Formula & Space group & Functional & Remark & Result \\
\hline
V$_2$Te & I4/mmm & PBEsol & doubtful & orientation-averaged ρλ product 9.937 10⁻¹⁶ Ω m² \\
CuCdPt$_2$ & P4/mmm & PBEsol & - & orientation-averaged ρλ product 9.393 10⁻¹⁶ Ω m²; in-plane ρ$_0$ × λ (⊥ c) 8.583 10⁻¹⁶ Ω m²; c-axis resistivity scaling figure of merit (ρ$_{0λ}$) 11.58 10⁻¹⁶ Ω m²; Poisson's ratio (Hill) 0.358; longitudinal acoustic velocity (polycrystalline average) 4.186 km s⁻¹; transverse wave speed c$_T$ in a polycrystalline solid 1.968 km s⁻¹ \\
IrRuW$_2$ & I4/mmm & PBEsol & - & orientation-averaged ρλ product 5.798 10⁻¹⁶ Ω m²; in-plane ρ$_0$ × λ (⊥ c) 5.034 10⁻¹⁶ Ω m²; c-axis resistivity scaling figure of merit (ρ$_{0λ}$) 8.324 10⁻¹⁶ Ω m²; Poisson's ratio (Hill) 0.289; longitudinal acoustic velocity (polycrystalline average) 5.534 km s⁻¹; transverse wave speed c$_T$ in a polycrystalline solid 3.015 km s⁻¹ \\
LaYAuZn & P4mm & PBEsol & - & orientation-averaged ρλ product 15.54 10⁻¹⁶ Ω m²; in-plane ρ$_0$ × λ (⊥ c) 13.83 10⁻¹⁶ Ω m²; c-axis resistivity scaling figure of merit (ρ$_{0λ}$) 20.61 10⁻¹⁶ Ω m²; Poisson's ratio (Hill) 0.321; longitudinal acoustic velocity (polycrystalline average) 3.552 km s⁻¹; transverse wave speed c$_T$ in a polycrystalline solid 1.823 km s⁻¹ \\
SnScZn$_2$ & P4/mmm & PBEsol & - & orientation-averaged ρλ product 14.17 10⁻¹⁶ Ω m²; in-plane ρ$_0$ × λ (⊥ c) 13.90 10⁻¹⁶ Ω m²; c-axis resistivity scaling figure of merit (ρ$_{0λ}$) 14.72 10⁻¹⁶ Ω m²; Poisson's ratio (Hill) 0.231; longitudinal acoustic velocity (polycrystalline average) 4.782 km s⁻¹; transverse wave speed c$_T$ in a polycrystalline solid 2.829 km s⁻¹ \\
RhCu & P4/mmm & LDA & - & orientation-averaged ρλ product 4.319 10⁻¹⁶ Ω m²; in-plane ρ$_0$ × λ (⊥ c) 3.937 10⁻¹⁶ Ω m²; c-axis resistivity scaling figure of merit (ρ$_{0λ}$) 5.363 10⁻¹⁶ Ω m² \\
RuIr2Cu & P4/mmm & PBEsol & - & orientation-averaged ρλ product 5.720 10⁻¹⁶ Ω m²; in-plane ρ$_0$ × λ (⊥ c) 4.898 10⁻¹⁶ Ω m²; c-axis resistivity scaling figure of merit (ρ$_{0λ}$) 8.614 10⁻¹⁶ Ω m²; Poisson's ratio (Hill) 0.263; longitudinal acoustic velocity (polycrystalline average) 5.562 km s⁻¹; transverse wave speed c$_T$ in a polycrystalline solid 3.154 km s⁻¹ \\
GaTi$_2$P & R$\bar{3}$m & PBEsol & - & orientation-averaged ρλ product 19.58 10⁻¹⁶ Ω m²; in-plane ρ$_0$ × λ (⊥ c) 19.82 10⁻¹⁶ Ω m²; c-axis resistivity scaling figure of merit (ρ$_{0λ}$) 19.11 10⁻¹⁶ Ω m²; Poisson's ratio (Hill) 0.339; longitudinal acoustic velocity (polycrystalline average) 5.834 km s⁻¹; transverse wave speed c$_T$ in a polycrystalline solid 2.877 km s⁻¹ \\
AuCuBa$_2$ & R3m & PBEsol & - & orientation-averaged ρλ product 32.34 10⁻¹⁶ Ω m²; in-plane ρ$_0$ × λ (⊥ c) 29.79 10⁻¹⁶ Ω m²; c-axis resistivity scaling figure of merit (ρ$_{0λ}$) 39.02 10⁻¹⁶ Ω m²; Poisson's ratio (Hill) 0.315; longitudinal acoustic velocity (polycrystalline average) 2.222 km s⁻¹; transverse wave speed c$_T$ in a polycrystalline solid 1.155 km s⁻¹ \\
InIr$_3$ & I4/mmm & PBEsol & - & orientation-averaged ρλ product 19.08 10⁻¹⁶ Ω m²; in-plane ρ$_0$ × λ (⊥ c) 16.43 10⁻¹⁶ Ω m²; c-axis resistivity scaling figure of merit (ρ$_{0λ}$) 28.13 10⁻¹⁶ Ω m²; Poisson's ratio (Hill) 0.305; longitudinal acoustic velocity (polycrystalline average) 4.883 km s⁻¹; transverse wave speed c$_T$ in a polycrystalline solid 2.588 km s⁻¹ \\
AgSrBaGe & R3m & PBEsol & - & orientation-averaged ρλ product 30.89 10⁻¹⁶ Ω m²; in-plane ρ$_0$ × λ (⊥ c) 23.48 10⁻¹⁶ Ω m²; c-axis resistivity scaling figure of merit (ρ$_{0λ}$) 83.62 10⁻¹⁶ Ω m²; Poisson's ratio (Hill) 0.307 \\
ZnNiIrMo & I$\bar{4}$m2 & PBEsol & - & orientation-averaged ρλ product 10.87 10⁻¹⁶ Ω m²; in-plane ρ$_0$ × λ (⊥ c) 9.358 10⁻¹⁶ Ω m²; c-axis resistivity scaling figure of merit (ρ$_{0λ}$) 16.07 10⁻¹⁶ Ω m²; Poisson's ratio (Hill) 0.365 \\